DFT results

| Compound | Space group | Method | Remark | Result | measured |
|---|---|---|---|---|---|
| CrHgO5P | C2/c, No. 15 | r²SCAN+U | - | largest site-resolved magnetic moment 2.37 Bohr magnetons; magnetisation μ_0M 0.00 T; energy gain of the FM state over the most stable alternative spin configuration -22 meV per magnetic atom | - |
| CoGe2Hf | Pbam, No. 55 | r2SCAN meta-GGA | - | largest site-resolved magnetic moment 1.04 Bohr magnetons; magnetisation μ_0M 0.00 T; absolute DOS spin polarization at E_F 0.00 %; energy gain of the FM state over the most stable alternative spin configuration -7 meV per magnetic atom | - |
| Mn6Co5Ga | P3m1 | r2SCAN meta-GGA | - | largest site-resolved magnetic moment 3.38 Bohr magnetons; magnetisation μ_0M 1.46 T; absolute DOS spin polarization at E_F 100 %; energy gain of the FM state over the most stable alternative spin configuration -89 meV per magnetic atom | - |
| F6MnSn | R-3, No. 148 | r²SCAN+U | - | largest site-resolved magnetic moment 4.28 Bohr magnetons; magnetisation μ_0M 0.00 T; energy gain of the FM state over the most stable alternative spin configuration -3 meV per magnetic atom | - |
| Mn2Pd3 | Cmmm | r2SCAN meta-GGA | - | largest site-resolved magnetic moment 4.14 Bohr magnetons; magnetisation μ_0M 0.00 T; absolute DOS spin polarization at E_F 0.00 %; energy gain of the FM state over the most stable alternative spin configuration -140 meV per magnetic atom | Mn0.80Pd1.20 (alloy, CuAuI type, P4/mmm): ordered moment 4.2 μB (for Mn, 298 K, neutron diffraction) |
| MnO4Pd | P21/c, No. 14 | r²SCAN+U | - | largest site-resolved magnetic moment 2.58 Bohr magnetons; magnetisation μ_0M 0.00 T; energy gain of the FM state over the most stable alternative spin configuration -9 meV per magnetic atom | - |
| Co3Ge2Mn | P-3m1, No. 164 | r2SCAN meta-GGA | - | largest site-resolved magnetic moment 3.33 Bohr magnetons; magnetisation μ_0M 1.02 T; absolute DOS spin polarization at E_F 58 %; energy gain of the FM state over the most stable alternative spin configuration 17 meV per magnetic atom | - |
| Al17Fe7Ti6 | Fm-3m, No. 225 | r2SCAN meta-GGA | - | largest site-resolved magnetic moment 2.19 Bohr magnetons; magnetisation μ_0M 0.05 T; absolute DOS spin polarization at E_F 24 %; energy gain of the FM state over the most stable alternative spin configuration -110.1 meV per magnetic atom | - |
| Co6MoTa | P-6m2, No. 187 | r2SCAN meta-GGA | - | largest site-resolved magnetic moment 1.26 Bohr magnetons; magnetisation μ_0M 0.00 T; absolute DOS spin polarization at E_F 0.00 %; energy gain of the FM state over the most stable alternative spin configuration -13 meV per magnetic atom | - |
| Al3Mn4Ti2 | P-3m1, No. 164 | r2SCAN meta-GGA | - | largest site-resolved magnetic moment 3.11 Bohr magnetons; magnetisation μ_0M 0.00 T; absolute DOS spin polarization at E_F 0.00 % | - |
| Mn3N | P6322, No. 182 | r2SCAN meta-GGA | - | largest site-resolved magnetic moment 3.11 Bohr magnetons; magnetisation μ_0M 0.00 T; absolute DOS spin polarization at E_F 0.00 %; energy gain of the FM state over the most stable alternative spin configuration -100 meV per magnetic atom | - |
| NiO3Pr | R-3c, No. 167 | r2SCAN meta-GGA | 4f moments left out | largest site-resolved magnetic moment 0.98 Bohr magnetons; magnetisation μ_0M 0.21 T; absolute DOS spin polarization at E_F 100 %; energy gain of the FM state over the most stable alternative spin configuration 14 meV per magnetic atom | - |
| YSc3O | P21/c | r2SCAN meta-GGA | - | largest site-resolved magnetic moment 0.19 Bohr magnetons; magnetisation μ_0M 0.00 T; absolute DOS spin polarization at E_F 0.00 %; energy gain of the FM state over the most stable alternative spin configuration -7 meV per magnetic atom | - |
| LiCuPO4 | I-4 | r²SCAN+U | - | largest site-resolved magnetic moment 0.74 Bohr magnetons; magnetisation μ_0M 0.15 T; energy gain of the FM state over the most stable alternative spin configuration 1 meV per magnetic atom | - |
| Fe8O9 | P1, No. 1 | HSE06 hybrid DFT | - | largest site-resolved magnetic moment 3.93 Bohr magnetons; magnetisation μ_0M 0.00 T | - |
| Co7Ti | Fm-3m, No. 225 | r2SCAN meta-GGA | - | largest site-resolved magnetic moment 2.04 Bohr magnetons; magnetisation μ_0M 1.36 T; absolute DOS spin polarization at E_F 70 %; energy gain of the FM state over the most stable alternative spin configuration 125 meV per magnetic atom | - |
| ZrVSi | P4/nmm | r2SCAN meta-GGA | the magnetic order is undecided | largest site-resolved magnetic moment 0.33 Bohr magnetons; magnetisation μ_0M 0.00 T; absolute DOS spin polarization at E_F 0.00 %; energy gain of the FM state over the most stable alternative spin configuration 0.0 meV per magnetic atom | - |
| Al3Fe5 | P4/mbm, No. 127 | r2SCAN meta-GGA | - | largest site-resolved magnetic moment 2.74 Bohr magnetons; magnetisation μ_0M 0.00 T; absolute DOS spin polarization at E_F 0.00 %; energy gain of the FM state over the most stable alternative spin configuration -31 meV per magnetic atom | - |
| YCrN2 | Pnma | r2SCAN meta-GGA | - | largest site-resolved magnetic moment 2.10 Bohr magnetons; magnetisation μ_0M 0.00 T; absolute DOS spin polarization at E_F 0.00 %; energy gain of the FM state over the most stable alternative spin configuration -141 meV per magnetic atom | - |
| AlCrNb | Amm2, No. 38 | r2SCAN meta-GGA | - | largest site-resolved magnetic moment 2.66 Bohr magnetons; magnetisation μ_0M 0.00 T; absolute DOS spin polarization at E_F 0.00 % | - |
| FeGaMn | P63/mmc, No. 194 | r2SCAN meta-GGA | - | largest site-resolved magnetic moment 3.50 Bohr magnetons; magnetisation μ_0M 1.75 T; absolute DOS spin polarization at E_F 71 %; energy gain of the FM state over the most stable alternative spin configuration 30 meV per magnetic atom | - |
| CeMgGa | P-62m | r2SCAN meta-GGA | the magnetic order is undecided | largest site-resolved magnetic moment 1.04 Bohr magnetons; magnetisation μ_0M 0.00 T; absolute DOS spin polarization at E_F 0.00 % | - |
| La16Ni8O33 | I-4, No. 82 | r2SCAN meta-GGA | - | largest site-resolved magnetic moment 1.53 Bohr magnetons; magnetisation μ_0M 0.00 T; absolute DOS spin polarization at E_F 3 %; energy gain of the FM state over the most stable alternative spin configuration -22 meV per magnetic atom | - |
| Mg3FeO4 | Pm-3m | r²SCAN+U | the magnetic order is undecided | largest site-resolved magnetic moment 3.40 Bohr magnetons; magnetisation μ_0M 0.00 T | - |